* monoclinic Sn2Hg3Se2Te3 (C2/m): DFT (r2SCAN) formation energy -0.18 eV per atom